Relaxed structures from a DFT study of an O vacancy holding one H in amorphous SnO2

They can include metastable forms and reference structures, such as a clean host or a free molecule. Learned potentials proposed many of the starting structures, and made any amorphous part.

A periodic cell (1 H, 103 O and 52 Sn atoms, charge +1), relaxed in r2SCAN:
156
Lattice="12.6788 0 0 0 12.6788 0 0 0 12.6788" pbc="T T T"
O 7.38 0.411 0.009
O 10.5 7.903 0.24
O 8.726 4.751 0.386
O 1.072 10.629 0.41
Sn 2.259 1.508 0.494
O 10.861 2.753 0.774
Sn 4.144 4.058 0.788
Sn 1.879 9.015 1.229
O 0.215 7.895 1.41
O 8.183 9.022 1.423
O 9.089 11.683 1.386
O 11.62 5.728 1.487
O 6.626 6.707 1.508
O 6.142 10.883 1.523
Sn 4.196 11.678 1.543
O 0.816 2.679 1.615
Sn 0.888 4.692 1.65
O 3.776 9.732 1.565
Sn 10.125 4.444 1.662
Sn 6.139 8.836 1.66
O 12.252 12.546 1.693
O 3.585 2.421 1.809
O 2.407 0.015 1.884
O 5.439 0.557 1.903
O 2.819 5.038 2.038
Sn 7.339 12.542 2.033
O 5.706 3.857 2.212
Sn 11.758 1.756 2.362
Sn 9.394 10.019 2.744
O 2.653 7.815 2.82
O 8.626 4.366 2.97
Sn 6.798 5.367 3.031
O 7.245 1.691 3.112
Sn 5.177 2.117 3.117
O 11.496 3.683 3.119
Sn 12.071 7.309 3.143
O 1.581 10.125 3.131
Sn 1.006 11.998 3.146
O 10.292 8.242 3.155
O 9.976 1.382 3.279
O 0.684 5.678 3.463
O 5.512 8.854 3.59
O 4.155 11.327 3.62
O 10.813 11.063 3.713
O 5.057 5.993 3.823
Sn 2.978 6.101 3.848
O 8.04 11.699 3.784
O 0.154 1.017 3.883
Sn 3.433 9.389 3.921
Sn 8.545 2.756 4.241
O 7.537 6.782 4.29
O 10.808 6.165 4.365
O 8.459 9.282 4.441
O 0.16 8.311 4.63
Sn 9.953 12.523 4.732
O 4.538 1.432 4.781
O 2.768 4.511 4.939
O 7.095 3.956 5.048
Sn 11.848 4.549 4.97
Sn 9.336 7.464 4.958
O 1.951 12.467 4.999
Sn 5.686 7.437 5.157
O 3.638 7.701 5.179
O 9.963 3.775 5.431
Sn 3.954 12.292 5.4
Sn 7.405 10.649 5.463
O 8.842 1.347 5.635
O 3.419 10.243 5.842
Sn 0.634 1.089 5.89
O 5.924 11.844 6.044
O 11.301 0.504 6.071
O 12.273 2.834 6.073
O 6.537 9.009 6.234
O 9.087 11.405 6.29
O 0.301 5.316 6.391
Sn 12.315 8.954 6.375
O 0.023 10.868 6.434
O 2.262 2.285 6.472
O 5.928 6.109 6.627
O 8.879 6.269 6.65
O 10.336 8.398 6.556
Sn 10.334 2.287 6.752
Sn 1.992 4.317 6.764
Sn 7.453 4.793 6.894
O 1.384 8.111 7.142
O 3.961 0.145 7.408
Sn 3.063 9.214 7.547
O 2.98 5.795 7.575
O 4.668 8.004 7.705
O 0.837 0.587 7.848
O 8.585 3.31 7.752
O 7.51 0.728 7.99
H 11.318 3.783 8.148
Sn 5.842 12.341 8.096
O 7.354 10.803 8.237
Sn 9.552 7.355 8.339
Sn 6.31 9.063 8.292
Sn 0.224 11.435 8.349
Sn 9.075 11.983 8.267
O 10.133 1.212 8.413
Sn 2.761 1.595 8.384
O 6.122 4.624 8.525
Sn 4.675 6.093 8.461
O 11.541 6.781 8.465
O 4.763 10.421 8.548
O 12.395 9.291 8.553
O 2.173 10.753 8.552
O 7.617 7.72 8.675
O 1.844 3.375 8.758
O 10.78 11.167 8.818
O 4.564 2.22 8.998
Sn 0.768 7.583 9.071
O 9.358 5.507 9.25
Sn 8.49 2.002 9.362
Sn 11.487 4.951 9.407
O 2.658 8.178 9.47
O 0.778 5.691 9.686
O 2.504 0.505 10.039
O 9.815 8.566 10.036
Sn 3.456 11.494 9.998
O 3.813 4.873 10.084
O 5.366 12.378 10.111
O 8.671 0.034 10.173
Sn 5.421 3.596 10.153
O 5.223 7.238 10.202
Sn 11.386 9.741 10.276
O 6.864 2.165 10.436
O 0.137 11.235 10.429
O 12.552 3.411 10.547
Sn 1.863 4.287 10.592
O 9.701 3.087 10.664
O 12.606 8.161 10.897
O 6.835 4.816 11.109
Sn 8.88 5.126 11.158
Sn 3.783 8.289 11.217
O 10.945 5.55 11.294
O 3.724 10.24 11.413
O 8.011 10.281 11.501
Sn 11.404 2.242 11.583
O 8.051 7.017 11.567
Sn 5.717 0.932 11.675
O 10.743 0.422 11.934
O 10.722 10.574 12.028
Sn 9.014 11.921 11.982
O 0.575 1.053 12.106
O 5.088 2.803 12.064
Sn 6.195 6.484 12.088
Sn 8.962 8.688 12.081
O 2.535 3.297 12.209
O 0.878 5.382 12.423
Sn 12.107 6.881 12.389
O 2.37 7.798 12.43
Sn 12.419 11.862 12.385
O 3.93 0.182 12.467
O 5.539 8.38 12.479
O 4.468 5.717 12.567

A periodic cell (1 H, 103 O and 52 Sn atoms, charge +1), relaxed in HSE06:
156
Lattice="12.6788 0 0 0 12.6788 0 0 0 12.6788" pbc="T T T"
O 10.503 7.945 0.234
O 8.75 4.725 0.381
O 1.051 10.625 0.405
Sn 2.261 1.522 0.5
O 10.887 2.764 0.793
Sn 4.154 4.045 0.782
Sn 1.859 9.03 1.243
O 0.202 7.905 1.434
O 8.177 9.021 1.425
O 9.066 11.672 1.38
O 11.589 5.744 1.516
O 6.632 6.702 1.493
O 6.127 10.868 1.519
Sn 4.195 11.677 1.538
O 0.825 2.703 1.624
Sn 6.144 8.829 1.648
O 3.746 9.754 1.555
Sn 10.13 4.438 1.672
Sn 0.902 4.712 1.656
O 12.282 12.568 1.71
O 3.608 2.413 1.791
O 2.421 0.024 1.874
O 5.44 0.528 1.938
O 2.836 5.025 2.039
Sn 7.328 12.519 2.018
O 5.707 3.85 2.222
Sn 11.777 1.766 2.378
O 2.648 7.828 2.829
Sn 9.374 9.99 2.754
O 8.617 4.356 2.958
Sn 6.803 5.374 3.005
O 7.251 1.68 3.093
Sn 5.189 2.106 3.109
O 11.496 3.686 3.138
O 1.581 10.146 3.137
Sn 1.042 12.024 3.15
Sn 12.065 7.298 3.162
O 10.279 8.221 3.177
O 9.995 1.389 3.284
O 0.7 5.695 3.439
O 5.5 8.828 3.555
O 4.141 11.315 3.623
O 10.768 11.059 3.687
O 5.072 5.988 3.809
Sn 2.995 6.106 3.826
O 8.018 11.68 3.772
O 0.188 1.04 3.887
Sn 3.436 9.388 3.916
Sn 8.528 2.752 4.228
O 7.546 6.769 4.284
O 10.816 6.158 4.398
O 8.463 9.273 4.466
O 0.121 8.314 4.646
Sn 9.934 12.516 4.706
O 4.532 1.416 4.754
O 2.792 4.546 4.941
Sn 11.813 4.522 4.99
Sn 9.339 7.452 4.973
O 1.949 12.476 5.01
O 7.105 3.948 5.062
Sn 5.696 7.424 5.133
O 3.662 7.698 5.161
O 9.941 3.752 5.426
Sn 3.95 12.285 5.394
Sn 7.41 10.655 5.46
O 8.821 1.335 5.604
O 3.405 10.229 5.839
Sn 0.615 1.091 5.897
O 11.285 0.494 6.027
O 5.923 11.838 6.032
O 12.221 2.814 6.109
O 6.502 9.025 6.199
O 9.075 11.421 6.282
O 0.313 5.278 6.358
Sn 12.31 8.936 6.398
O 2.232 2.298 6.474
O 0.011 10.841 6.46
O 5.944 6.135 6.631
O 10.343 8.37 6.574
Sn 10.297 2.251 6.724
Sn 2.008 4.324 6.747
O 8.864 6.27 6.665
Sn 7.448 4.792 6.889
O 1.369 8.101 7.169
O 3.978 0.162 7.387
Sn 3.048 9.197 7.537
O 2.999 5.769 7.587
O 4.658 8.013 7.743
O 0.841 0.561 7.83
O 8.581 3.307 7.755
O 7.519 0.716 8.004
Sn 5.851 12.343 8.072
H 11.357 3.814 8.194
Sn 6.31 9.082 8.237
O 7.358 10.809 8.213
Sn 9.078 11.978 8.268
O 10.121 1.206 8.387
Sn 2.77 1.6 8.368
Sn 9.552 7.351 8.354
Sn 0.231 11.421 8.354
O 6.117 4.641 8.52
Sn 4.677 6.097 8.472
O 11.544 6.786 8.496
O 4.782 10.44 8.516
O 2.181 10.735 8.539
O 12.399 9.288 8.577
O 7.63 7.781 8.669
O 1.845 3.365 8.755
O 10.775 11.155 8.808
O 4.556 2.244 8.981
Sn 0.76 7.59 9.109
O 9.36 5.523 9.275
Sn 8.501 1.999 9.361
Sn 11.496 4.968 9.442
O 2.645 8.18 9.48
O 0.788 5.695 9.716
Sn 3.481 11.486 9.947
O 2.526 0.486 9.995
O 9.825 8.567 10.045
Sn 5.427 3.596 10.141
O 3.817 4.857 10.084
O 5.365 12.4 10.078
O 8.706 0.039 10.176
O 5.19 7.214 10.228
Sn 11.385 9.751 10.285
O 6.867 2.165 10.416
O 0.122 11.251 10.421
O 12.56 3.424 10.594
Sn 1.877 4.269 10.572
O 9.707 3.078 10.666
O 12.588 8.162 10.918
O 6.838 4.821 11.102
Sn 8.877 5.124 11.167
Sn 3.773 8.302 11.22
O 10.937 5.564 11.311
O 3.755 10.246 11.36
O 8.039 10.285 11.513
Sn 11.402 2.256 11.603
O 8.046 7.011 11.586
Sn 5.715 0.931 11.651
O 10.752 0.443 11.961
O 5.089 2.797 12.04
O 10.737 10.61 12.017
Sn 9.025 11.928 11.988
O 0.592 1.051 12.12
Sn 6.182 6.484 12.073
Sn 8.959 8.68 12.067
O 2.533 3.307 12.208
Sn 12.092 6.892 12.419
O 2.375 7.834 12.443
Sn 12.425 11.876 12.39
O 3.953 0.199 12.48
O 0.856 5.413 12.463
O 5.525 8.368 12.487
O 4.485 5.696 12.579
O 7.356 0.389 12.674

A periodic cell (104 O and 52 Sn atoms), relaxed in r2SCAN:
156
Lattice="12.6788 0 0 0 12.6788 0 0 0 12.6788" pbc="T T T"
O 10.528 7.842 0.241
O 8.714 4.716 0.361
O 1.004 10.599 0.436
Sn 2.234 1.496 0.522
O 10.834 2.693 0.759
Sn 4.135 4.054 0.843
Sn 1.882 8.995 1.196
O 0.233 7.862 1.378
O 9.069 11.744 1.383
O 11.61 5.718 1.452
O 6.692 6.721 1.514
O 8.205 9.073 1.459
O 6.104 10.895 1.472
Sn 10.12 4.414 1.634
Sn 6.167 8.864 1.649
O 3.74 9.76 1.563
Sn 4.174 11.701 1.556
O 12.203 12.527 1.642
O 0.82 2.629 1.667
Sn 0.84 4.656 1.686
O 3.56 2.42 1.875
O 2.356 12.671 1.893
O 5.394 0.554 1.989
O 2.781 5.055 2.018
Sn 7.293 12.565 2.019
O 5.683 3.876 2.282
Sn 11.745 1.731 2.373
O 2.676 7.825 2.797
Sn 9.342 10.112 2.832
O 11.507 3.696 3.034
O 8.632 4.349 2.963
Sn 6.819 5.37 3.041
O 7.245 1.697 3.13
Sn 12.031 7.335 3.095
O 1.562 10.092 3.14
Sn 0.936 11.932 3.115
Sn 5.168 2.131 3.17
O 10.286 8.32 3.158
O 9.963 1.385 3.302
O 0.674 5.708 3.454
O 5.522 8.875 3.57
O 4.152 11.345 3.632
O 7.958 11.607 3.733
Sn 2.986 6.123 3.82
O 5.072 6.059 3.774
O 10.794 11.132 3.794
O 12.591 0.755 3.942
Sn 3.447 9.415 3.893
Sn 8.582 2.739 4.254
O 10.769 6.153 4.276
O 7.539 6.793 4.29
O 8.489 9.271 4.529
O 0.106 8.333 4.598
O 4.607 1.442 4.861
O 2.949 4.543 4.916
Sn 11.909 4.597 4.932
O 1.996 12.561 4.935
Sn 10.147 12.659 4.866
Sn 9.343 7.444 4.954
O 7.143 3.96 5.061
Sn 5.687 7.453 5.144
O 3.636 7.742 5.17
O 0.472 3.076 5.317
O 10.129 3.672 5.375
Sn 3.963 12.313 5.432
Sn 7.446 10.658 5.503
O 8.855 1.37 5.694
O 3.383 10.271 5.828
Sn 0.765 1.196 5.862
O 5.917 11.796 6.063
O 11.396 0.917 6.17
O 6.515 8.998 6.24
O 0.327 5.469 6.324
Sn 12.287 8.971 6.349
O 9.147 11.466 6.297
O 12.572 10.918 6.409
O 2.469 2.253 6.637
Sn 1.908 4.242 6.588
O 5.885 6.088 6.608
O 8.879 6.204 6.63
O 10.333 8.355 6.562
Sn 7.381 4.792 6.918
Sn 10.215 2.445 6.965
O 1.355 8.097 7.078
O 4.012 0.155 7.498
Sn 3.048 9.144 7.469
O 2.857 5.69 7.562
O 4.631 7.927 7.651
O 0.894 0.562 7.803
O 8.44 3.285 7.796
O 11.524 3.59 7.878
O 7.432 0.665 8.026
Sn 5.846 12.181 8.119
O 7.383 10.684 8.185
Sn 9.573 7.291 8.321
Sn 6.294 8.93 8.303
Sn 0.231 11.437 8.332
Sn 9.051 11.95 8.299
Sn 4.544 6.033 8.431
O 11.543 6.716 8.445
O 10.01 1.134 8.469
Sn 2.752 1.553 8.547
O 5.932 4.506 8.477
O 12.391 9.262 8.509
O 4.765 10.312 8.533
O 2.159 10.67 8.485
O 7.625 7.601 8.64
O 10.775 11.15 8.822
O 1.861 3.302 8.879
Sn 0.749 7.513 9.005
O 9.382 5.433 9.216
Sn 8.411 1.935 9.417
Sn 11.504 4.857 9.355
O 2.647 8.085 9.419
O 4.386 2.064 9.692
O 0.752 5.654 9.714
O 2.363 0.296 10.047
O 9.809 8.53 10.003
Sn 3.431 11.37 9.954
O 3.768 4.942 10.13
O 5.247 7.262 10.143
O 5.352 12.222 10.126
Sn 11.381 9.704 10.239
O 8.543 12.635 10.193
Sn 5.388 3.691 10.292
O 0.133 11.184 10.413
O 6.831 2.221 10.469
O 12.503 3.393 10.578
Sn 1.83 4.253 10.638
O 9.659 3.049 10.664
O 12.611 8.128 10.854
O 6.864 4.897 11.038
Sn 8.915 5.125 11.141
Sn 3.768 8.204 11.185
O 10.952 5.527 11.258
O 3.637 10.149 11.404
Sn 5.568 0.982 11.547
O 7.971 10.221 11.527
Sn 11.358 2.192 11.565
O 8.098 7.028 11.584
O 10.699 0.361 11.85
O 10.671 10.52 11.996
Sn 8.915 11.901 12
O 0.543 1.043 12.106
Sn 6.249 6.503 12.127
Sn 9.021 8.699 12.113
O 5.207 2.879 12.217
O 2.566 3.262 12.234
Sn 12.131 6.838 12.346
O 0.878 5.316 12.435
O 2.367 7.739 12.422
Sn 12.382 11.841 12.353
O 3.878 0.22 12.489
O 5.521 8.364 12.489
O 7.243 0.383 12.648
O 4.534 5.691 12.579

A periodic cell (1 H, 103 O and 52 Sn atoms, charge -1), relaxed in r2SCAN:
156
Lattice="12.6788 0 0 0 12.6788 0 0 0 12.6788" pbc="T T T"
O 7.411 0.423 0.003
O 10.431 7.888 0.25
O 8.461 4.903 0.263
O 1.198 10.542 0.31
Sn 2.304 1.466 0.449
Sn 4.089 4.046 0.803
O 10.662 2.739 0.888
Sn 1.933 8.923 1.156
O 0.816 2.56 1.437
Sn 9.957 4.46 1.399
O 0.178 7.943 1.385
O 8.124 9.012 1.4
O 9.097 11.657 1.413
O 3.846 9.691 1.508
O 6.152 10.877 1.491
Sn 4.209 11.653 1.513
O 11.462 5.746 1.561
O 6.67 6.697 1.734
Sn 6.075 8.847 1.674
O 12.294 12.462 1.74
O 3.593 2.376 1.794
Sn 0.737 4.579 1.75
O 5.444 0.529 1.9
O 2.449 12.656 1.858
O 2.731 4.948 2.04
Sn 7.348 12.528 2.007
Sn 11.748 1.75 2.25
O 5.667 3.873 2.267
O 2.717 7.799 2.72
Sn 9.352 9.98 2.728
O 8.652 4.381 2.905
O 7.263 1.697 3.041
Sn 5.182 2.094 3.092
O 11.943 3.676 3.139
Sn 12.038 7.329 3.124
O 10.227 8.191 3.127
O 1.621 10.127 3.075
Sn 6.767 5.297 3.243
Sn 1.062 12.014 3.158
O 10.025 1.363 3.292
O 0.733 5.828 3.436
O 5.479 8.866 3.618
O 4.153 11.314 3.596
O 10.758 11.005 3.728
O 0.186 1.046 3.837
Sn 2.911 6.082 3.801
O 7.995 11.688 3.787
O 4.998 5.99 3.899
Sn 3.395 9.384 3.897
Sn 8.6 2.734 4.136
O 10.867 6.188 4.428
O 7.486 6.795 4.385
O 8.448 9.263 4.44
O 0.115 8.422 4.565
Sn 9.916 12.492 4.713
O 4.57 1.411 4.768
O 2.697 4.478 4.894
Sn 9.327 7.437 4.949
O 7.136 3.975 4.976
Sn 11.904 4.539 4.96
O 1.962 12.466 5.002
O 3.518 7.697 5.118
Sn 5.59 7.479 5.22
O 10.021 3.721 5.294
Sn 3.968 12.275 5.385
Sn 7.396 10.615 5.471
O 8.796 1.342 5.574
O 3.403 10.246 5.822
Sn 0.608 1.098 5.85
O 11.284 0.504 6.006
O 5.92 11.819 6.04
O 12.268 2.839 6.175
O 6.525 9.012 6.26
O 9.054 11.402 6.31
O 2.265 2.262 6.436
O 0.328 5.33 6.378
Sn 12.322 8.952 6.358
O 0.015 10.869 6.441
O 10.353 8.394 6.54
O 5.93 6.077 6.605
O 8.953 6.215 6.598
Sn 10.3 2.272 6.684
Sn 1.987 4.29 6.745
Sn 7.485 4.82 6.883
O 1.369 8.106 7.13
O 3.982 0.148 7.387
O 3.002 5.753 7.531
O 4.626 7.984 7.468
Sn 3.044 9.218 7.536
O 8.572 3.286 7.626
O 0.832 0.571 7.807
O 7.476 0.693 8.008
Sn 5.836 12.259 8.094
H 11.368 3.808 8.185
O 10.072 1.197 8.326
Sn 2.764 1.577 8.34
Sn 9.62 7.362 8.296
O 7.32 10.747 8.3
Sn 9.033 11.961 8.303
Sn 4.691 6.102 8.393
Sn 6.247 8.963 8.369
Sn 0.212 11.425 8.356
O 6.113 4.59 8.487
O 11.58 6.751 8.506
O 7.685 7.709 8.499
O 12.384 9.281 8.55
O 4.725 10.373 8.539
O 2.161 10.746 8.559
O 1.838 3.362 8.73
O 10.759 11.165 8.832
O 4.488 2.276 9.037
O 9.358 5.547 9.137
Sn 0.77 7.584 9.088
Sn 8.47 2.04 9.327
O 2.681 8.168 9.441
Sn 11.501 4.892 9.511
O 0.804 5.721 9.738
O 5.32 7.502 9.882
O 2.495 0.472 9.976
O 9.804 8.575 10.013
Sn 3.447 11.461 10.03
O 3.819 4.987 10.1
O 5.345 12.373 10.088
O 8.734 0.101 10.193
Sn 5.379 3.633 10.168
Sn 11.389 9.716 10.285
O 6.809 2.167 10.375
O 0.124 11.205 10.428
O 9.545 3.256 10.482
Sn 12.001 1.541 10.577
Sn 1.867 4.286 10.578
O 12.634 3.504 10.714
O 12.595 8.141 10.927
O 6.753 4.905 11.01
Sn 8.802 5.102 10.984
Sn 3.916 8.22 11.17
O 10.845 5.58 11.316
O 3.845 10.177 11.391
O 8.014 7.061 11.482
O 8.088 10.376 11.494
Sn 5.755 0.938 11.646
O 0.805 0.777 12.015
Sn 8.938 8.714 12.042
Sn 9.138 11.996 12.009
O 10.861 0.403 12.113
O 5.14 2.814 12.099
O 2.601 3.275 12.149
O 10.76 10.492 12.064
O 3.981 0.15 12.426
Sn 6.439 6.303 12.449
Sn 12.048 6.859 12.431
O 2.477 7.722 12.355
O 5.624 8.213 12.487
Sn 12.439 11.751 12.478
O 0.806 5.4 12.575
O 4.592 5.692 12.629

A periodic cell (1 H, 103 O and 52 Sn atoms, charge -1), relaxed in HSE06:
156
Lattice="12.6788 0 0 0 12.6788 0 0 0 12.6788" pbc="T T T"
O 8.451 4.89 0.241
O 10.414 7.906 0.259
O 1.157 10.544 0.328
Sn 2.301 1.484 0.448
Sn 4.095 4.038 0.787
O 10.696 2.784 0.949
Sn 1.913 8.936 1.163
Sn 9.938 4.488 1.382
O 0.153 7.973 1.421
O 8.109 9.006 1.41
O 9.065 11.637 1.409
O 0.834 2.574 1.452
O 3.82 9.713 1.485
O 6.131 10.863 1.475
Sn 4.202 11.654 1.501
O 11.404 5.77 1.632
O 6.674 6.681 1.716
Sn 6.069 8.844 1.657
O 3.619 2.368 1.763
Sn 0.753 4.589 1.795
O 12.321 12.498 1.755
O 2.458 12.669 1.848
O 5.441 0.499 1.93
O 2.756 4.931 2.044
Sn 7.33 12.498 1.991
Sn 11.777 1.775 2.284
O 5.666 3.862 2.273
O 2.724 7.822 2.715
Sn 9.323 9.948 2.744
O 8.637 4.365 2.881
O 7.265 1.679 3.014
Sn 5.189 2.083 3.077
O 1.622 10.147 3.088
O 12.041 3.675 3.203
Sn 6.772 5.296 3.227
Sn 12.034 7.322 3.155
O 10.216 8.173 3.165
Sn 1.092 12.035 3.156
O 10.044 1.374 3.3
O 0.775 5.876 3.414
O 5.471 8.851 3.581
O 4.139 11.304 3.593
O 10.711 11.004 3.696
Sn 2.931 6.097 3.772
O 7.968 11.662 3.778
O 0.199 1.046 3.855
O 5.016 5.998 3.879
Sn 3.395 9.389 3.891
Sn 8.586 2.722 4.104
O 7.501 6.784 4.375
O 10.885 6.18 4.478
O 8.454 9.254 4.479
O 0.078 8.43 4.593
O 4.563 1.395 4.737
Sn 9.89 12.482 4.686
O 2.756 4.514 4.887
O 7.144 3.977 4.962
Sn 11.862 4.505 5.007
Sn 9.333 7.425 4.97
O 1.956 12.472 5.009
O 3.545 7.698 5.092
Sn 5.603 7.475 5.188
O 9.991 3.692 5.276
Sn 3.959 12.269 5.372
O 8.763 1.327 5.534
Sn 7.395 10.616 5.478
O 3.387 10.239 5.819
Sn 0.574 1.093 5.862
O 11.254 0.486 5.97
O 5.912 11.811 6.029
O 12.192 2.81 6.226
O 6.483 9.025 6.234
O 9.037 11.415 6.305
O 2.227 2.264 6.417
O 0.354 5.277 6.355
Sn 12.323 8.936 6.392
O 12.675 10.846 6.476
O 5.949 6.102 6.599
O 8.938 6.212 6.612
O 10.367 8.36 6.571
Sn 10.244 2.228 6.656
Sn 2.029 4.292 6.708
Sn 7.482 4.812 6.859
O 1.361 8.104 7.165
O 3.994 0.156 7.365
O 3.027 5.722 7.547
O 4.61 7.988 7.474
Sn 3.034 9.214 7.53
O 8.564 3.279 7.618
O 0.829 0.549 7.795
O 7.479 0.675 8.014
Sn 5.84 12.254 8.071
O 10.05 1.181 8.305
Sn 2.772 1.572 8.307
H 11.418 3.844 8.256
Sn 9.63 7.358 8.317
Sn 6.236 8.965 8.335
O 7.311 10.746 8.279
Sn 9.03 11.947 8.307
Sn 4.709 6.111 8.384
Sn 0.21 11.416 8.37
O 6.122 4.606 8.467
O 7.71 7.769 8.487
O 4.73 10.38 8.518
O 2.163 10.742 8.549
O 11.603 6.76 8.55
O 12.396 9.28 8.586
O 1.851 3.353 8.687
O 10.748 11.145 8.828
O 4.473 2.31 8.999
Sn 0.775 7.6 9.14
O 9.381 5.561 9.156
Sn 8.474 2.023 9.323
O 2.675 8.19 9.452
Sn 11.553 4.921 9.563
O 0.848 5.739 9.794
O 2.514 0.469 9.935
O 5.305 7.518 9.867
O 9.82 8.571 10.028
Sn 3.46 11.463 9.985
Sn 5.397 3.628 10.141
O 3.846 4.974 10.082
O 5.334 12.394 10.056
O 8.748 0.091 10.194
O 6.799 2.151 10.343
Sn 11.393 9.723 10.304
O 0.108 11.224 10.426
O 9.507 3.244 10.486
Sn 1.924 4.249 10.507
Sn 12.017 1.561 10.582
O 0.019 3.515 10.728
O 6.756 4.908 10.992
Sn 8.8 5.089 10.972
O 12.575 8.138 10.962
Sn 3.916 8.247 11.165
O 10.844 5.568 11.351
O 3.854 10.197 11.351
O 8.013 7.053 11.49
O 8.108 10.372 11.508
Sn 5.75 0.936 11.626
O 0.819 0.779 12.019
Sn 8.933 8.705 12.028
Sn 9.144 11.994 12.015
O 10.855 0.402 12.134
O 5.137 2.81 12.061
O 2.602 3.292 12.139
O 10.771 10.509 12.063
O 3.997 0.169 12.434
Sn 6.44 6.295 12.439
O 2.49 7.764 12.359
Sn 12.027 6.871 12.485
O 5.613 8.197 12.488
Sn 12.43 11.774 12.492
O 4.609 5.671 12.622
O 7.384 0.402 12.668
O 0.757 5.442 12.676

A periodic cell (1 H, 103 O and 52 Sn atoms, charge +1), relaxed in r2SCAN:
156
Lattice="12.6788 0 0 0 12.6788 0 0 0 12.6788" pbc="T T T"
O 7.335 0.371 0.012
O 10.486 7.721 0.228
O 8.719 4.724 0.326
O 1.034 10.559 0.415
Sn 2.248 1.472 0.49
O 10.796 2.631 0.742
Sn 4.13 4.026 0.802
Sn 1.875 8.953 1.193
O 0.223 7.795 1.345
O 11.638 5.6 1.362
O 9.099 11.711 1.404
O 6.67 6.68 1.504
O 8.228 9.049 1.466
O 6.13 10.866 1.503
O 0.797 2.634 1.599
Sn 10.104 4.364 1.595
Sn 0.865 4.649 1.596
Sn 6.19 8.824 1.647
O 3.736 9.719 1.576
Sn 4.189 11.659 1.552
O 12.211 12.473 1.68
O 3.562 2.398 1.837
O 5.427 0.539 1.929
O 2.379 12.65 1.875
O 2.783 5.038 2.011
Sn 7.325 12.54 2.057
O 5.695 3.841 2.234
Sn 11.738 1.687 2.334
O 2.62 7.782 2.81
Sn 9.38 10.126 2.837
O 11.461 3.623 3.027
O 8.639 4.309 2.951
Sn 6.822 5.335 3.031
Sn 5.181 2.099 3.132
Sn 12.054 7.354 3.09
O 1.548 10.075 3.141
Sn 0.979 11.942 3.138
O 7.255 1.674 3.165
O 10.325 8.353 3.159
O 9.975 1.363 3.324
O 0.603 5.639 3.429
O 5.499 8.812 3.549
O 4.158 11.309 3.624
O 5.067 5.955 3.82
Sn 3.003 6.09 3.829
O 10.83 11.147 3.832
O 8.014 11.641 3.778
O 0.086 0.915 3.888
Sn 3.432 9.376 3.887
O 10.763 6.157 4.224
Sn 8.595 2.738 4.287
O 7.54 6.788 4.252
O 8.481 9.275 4.506
O 0.139 8.267 4.638
O 4.577 1.406 4.804
Sn 11.919 4.581 4.78
O 2.671 4.508 4.884
Sn 9.341 7.453 4.929
Sn 10.109 12.655 4.891
O 1.987 12.473 4.967
O 7.173 3.973 5.076
Sn 5.695 7.43 5.13
O 3.641 7.687 5.148
O 10.168 3.738 5.429
Sn 3.977 12.272 5.417
Sn 7.458 10.654 5.525
Sn 0.784 1.173 5.848
O 8.922 1.425 5.754
O 0.274 3.138 5.757
O 3.403 10.224 5.828
O 11.427 0.901 6.142
O 5.939 11.818 6.055
O 6.503 9.001 6.216
O 0.241 5.533 6.307
O 9.159 11.464 6.314
Sn 12.294 9.001 6.352
O 12.595 10.937 6.433
O 2.507 2.188 6.526
O 10.338 8.382 6.529
O 5.909 6.103 6.613
O 8.893 6.232 6.599
Sn 1.944 4.178 6.701
Sn 7.416 4.813 6.939
Sn 10.335 2.502 7.005
H 12.363 6.008 6.974
O 1.354 8.101 7.103
O 3.995 0.093 7.463
O 2.908 5.703 7.485
Sn 3.043 9.164 7.511
O 4.627 7.942 7.666
O 0.89 0.582 7.813
O 8.492 3.297 7.801
O 7.469 0.677 8.02
Sn 5.849 12.229 8.116
O 7.384 10.714 8.157
O 11.563 6.659 8.281
Sn 9.572 7.312 8.297
Sn 6.293 8.966 8.275
Sn 9.066 11.959 8.306
Sn 4.569 6.042 8.434
Sn 0.241 11.449 8.356
O 10.071 1.162 8.483
Sn 2.772 1.534 8.458
O 5.99 4.552 8.486
O 12.383 9.252 8.519
O 2.167 10.694 8.528
O 7.628 7.651 8.621
O 4.776 10.339 8.553
O 1.807 3.317 8.723
O 10.785 11.157 8.835
Sn 0.745 7.517 9.043
Sn 11.43 4.683 9.193
O 9.288 5.472 9.163
O 4.469 2.128 9.319
Sn 8.424 1.941 9.407
O 2.645 8.086 9.435
O 0.72 5.605 9.6
O 2.421 0.374 10.05
O 9.838 8.494 9.998
Sn 3.452 11.415 9.993
O 3.746 4.879 10.073
O 5.368 12.279 10.132
Sn 5.388 3.631 10.226
O 5.229 7.215 10.16
Sn 11.378 9.702 10.242
O 8.58 12.64 10.201
O 0.139 11.175 10.425
O 6.828 2.169 10.469
O 12.554 3.274 10.508
O 9.677 3.034 10.648
Sn 1.805 4.242 10.575
O 12.593 8.101 10.855
O 6.851 4.835 11.053
Sn 8.91 5.135 11.1
O 10.964 5.462 11.123
Sn 3.782 8.214 11.192
O 3.674 10.16 11.411
O 8.005 10.209 11.519
Sn 5.673 0.92 11.645
Sn 11.371 2.155 11.553
O 8.067 7.019 11.55
O 10.726 0.321 11.87
O 10.695 10.47 12.027
Sn 8.966 11.87 12.005
O 0.552 0.988 12.123
O 5.134 2.809 12.136
Sn 6.23 6.464 12.101
Sn 9.011 8.662 12.129
O 2.546 3.239 12.183
O 0.903 5.308 12.341
Sn 12.089 6.757 12.283
O 2.381 7.722 12.413
Sn 12.402 11.799 12.378
O 3.916 0.165 12.474
O 4.508 5.66 12.545
O 5.533 8.341 12.487
